SrAlO(BO3) in Pccn by r²SCAN -> magnitude of the Al quadrupole coupling constant 4.00 MHz, highest nuclear quadrupole resonance frequency of aluminum 1.13 MHz, boron electric field gradient (V$_{zz}$) 2.60 ×10²¹ V/m², η of the EFG at B 0.26, magnitude of the B quadrupole coupling constant 2.55 MHz, highest nuclear quadrupole resonance frequency of boron 1.29 MHz
Y2TiSnO7 in Imma by r²SCAN -> titanium electric field gradient (V$_{zz}$) 4.49 ×10²¹ V/m², η of the EFG at Ti 0.15, magnitude of the Ti quadrupole coupling constant 26.8 MHz, highest nuclear quadrupole resonance frequency of titanium 5.73 MHz, tin electric field gradient (V$_{zz}$) 9.50 ×10²¹ V/m², η of the EFG at Sn 0.08
orthorhombic MnPt$_3$O$_6$ in Cmmm, no. 65 by r2SCAN + SOC -> MAE per unit volume 0.37 MJ/m³, magneto-crystalline anisotropy energy E$_{MCA}$ 0.27 meV per magnetic atom
CaMg14ZnO16 in P4/mmm by r²SCAN -> average volume per atom 9.7 A^3/atom
rhombohedral NaIn$_2$VF$_6$ in R$\bar{3}$m, no. 166 by r2SCAN + SOC -> orbital moment μ$_L$ of V for spins parallel to [−1 1 0.97] -0.040 μ_B, orbital moment μ$_L$ of V for spins parallel to [−1 1 −0.49] -0.042 μ_B
orthorhombic AcPuO$_5$ in Immm, no. 71 by r2SCAN shifted to the HSE06 gap -> absorption threshold for vertical transitions at α = 1 μm⁻¹ 3.16 eV, computed absorption onset energy minus bandgap 0.21 eV, absorption threshold for vertical transitions at α = 10 μm⁻¹ 3.28 eV, direct-transition absorption coefficient α(589 nm) 0.00 per μm, limiting efficiency of a 0.5-micrometre-thick solar cell based on the direct absorption spectrum 3.0 %
tetragonal CoRu$_3$Ga$_4$ in P4/mmm, no. 123 by r²SCAN -> per-atom electron population of the occupied Ga(4p) states 2.1, Ga 4p-band center vs. E$_F$ (occupied states) -4.13 eV
monoclinic RhSi$_3$P$_3$ in P2$_1$, no. 4 by r²SCAN -> average volume per atom 16.6 A^3/atom